Ar at the Σ5 (310)[001] symmetric tilt grain boundary in fcc Cu, substituting for Cu 1.6 Å from the boundary plane, one solute atom per 0.81 nm² | r²SCAN (remark: this method missed its lab check) | segregation energy ΔE_seg from a bulk Cu substitutional site (negative if bound): -0.88 eV